First-principles data

vdW-DF-cx run on bismuth orthotantalate (#8) (remark: doubtful: it includes the strain energy of another functional's geometry) finished: formation energy from the elements = -2.26 eV per atom
HSE06 run on KBaSb (potassium barium antimonide) (#216) finished: formation energy from the elements = -0.90 eV per atom
rVV10 run on SiBiTe3 (R-3) finished: formation energy from the elements = -0.16 eV per atom
AM05 run on Sr-Rh-Ni compound SrRhNi (#74) (remark: doubtful: it includes the strain energy of another functional's geometry) finished: formation energy from the elements = -0.08 eV per atom
TM run on LaAuSi (P63/mmc) finished: formation energy from the elements = -0.85 eV per atom
r2SCAN+SOC run on CaScSeS (R3m) finished: formation energy from the elements = -2.15 eV per atom
PBEsol run on AgLiTe (silver lithium telluride) (#62) finished: formation energy from the elements = -0.45 eV per atom
vdW-DF2 run on C₆SiSn₃ (#160) finished: formation energy from the elements = 0.98 eV per atom